- Au4Ta3 (I4/mmm), (001) face: PBEsol work function 4.29 eV